First-principles data

formula & case & functional & remark & result \\
\hline
monolayer NbOCl$_2$ in the NbOI$_2$ structure & at -2% strain along the metal-oxygen chain axis with the other axis held, in a form with no polar shift, on the polar form's lattice & GGA-PBEsol & not checked against measurements; it has no polar well & energy difference ΔE (this structure minus the polar one) 0.0 meV per 8-atom cell \\
monolayer ZrOF$_2$ in the NbOI$_2$ structure & lowest form kept from a search in a 1×1 cell, on the polar form's lattice, space group Pmma & r2SCAN+rVV10 & not checked against measurements; it has no polar well; only roughly relaxed, and may have returned to the polar or another known form & energy difference ΔE (this structure minus the polar one) -245.00 meV per 8-atom cell; absolute electrostatic potential step across it 0.00 V; vertical centre-to-centre distance between the highest and lowest atoms 2.42 Å \\
monolayer HfOBr$_2$ in the NbOI$_2$ structure & with no polar displacement, on its own relaxed lattice & GGA-PBEsol & not checked against measurements; it has no polar well & energy difference ΔE (this structure minus the polar one) 0.0 meV per 8-atom cell \\
monolayer NbOClBr in the NbOI$_2$ structure, Cl on the upper side and Br on the lower side & in a form with the cell's two metals shifted opposite ways, on its own relaxed lattice & r2SCAN+rVV10 & not checked against measurements & energy difference ΔE (this structure minus the polar one) 3.81 meV per 8-atom cell \\